Simulation summary

formula & symmetry & case & expt. & theory & result \\
\hline
rocksalt zinc(II) oxide & Fm$\bar{3}$m & - & ZnO (P63mc): band gap 3.2 eV (bulk) & HSE06@PBE & theoretical smallest direct gap 3.867 eV \\
Ge4Te3S & - & sheet & - & PBEsol & ionisation energy 4.4 eV \\